First-principles data

formula; symmetry; case; method; remark; result
AlCoCl6; -; Ge atom occupying a Co lattice site in a sheet, 1 in 4; DFT-LDA; -; electron affinity (EA) 6.74 eV
IrCa2Sr; Cmcm; (001)-oriented surface, 9.2 Å film; DFT (PBEsol); -; mean density of states in a window of roughly ±0.2 eV centred on E_F 0.447 states/eV per atom
SnTeS4; -; two-dimensional structure; HISS; -; E_vac − E_VBM 6.64 eV
Mn6Ta5Hf; Cmmm; (010)-oriented surface, 19.4 Å film; DFT (PBEsol); -; net magnetic moment μ 0.15 Bohr magnetons per atom
Al4NiRh2Ir; R-3m; (10-10)-oriented surface, 6.0 Å film; r2SCAN+rVV10; -; mean density of states in a window of roughly ±0.2 eV centred on E_F 0.269 states/eV per atom
Ga3In4Sb7; Imm2; neutral missing Ga atom (site 3 of 3), 28-atom cell, from the pure elements; DFT-LDA; doubtful: it includes the strain energy of another functional's geometry; E_f 2.44 eV
MoNb2HfC4; C2/m; -; r2SCAN-L; -; mean density of states in a window of roughly ±0.2 eV centred on E_F 0.436 states/eV per atom
Mg6PtAg2; P-3m1; -; SevenNet-l3i5 (machine-learned potential); -; "G_VRH 8.87 GPa; VRH Young's modulus 25.27 GPa; C11 83.87 GPa; C12 55.98 GPa; C13 33.64 GPa; C33 92.17 GPa"
InCuPdHf; F-43m; -; DFT (PBEsol); -; "C44 79.20 GPa; Poisson's ratio from the Hill-averaged bulk and shear moduli 0.371"
TiNaCs2Cl6; Fm-3m; (110)-oriented surface, 7.3 Å film; r2SCAN meta-GGA; -; E_vac − E_VBM 4.55 eV
Zr2NiAsP; P63/mmc; (11-20) surface, 3.8 Å film; r2SCAN+rVV10; -; surface energy γ 1.92 J/m2
HfTi2C; Cmmm; -; HSE06 hybrid DFT; -; "mean density of states in a window of roughly ±0.2 eV centred on E_F 0.510 states/eV per atom; mean carrier speed at the Fermi energy 4.028 10⁵ m/s"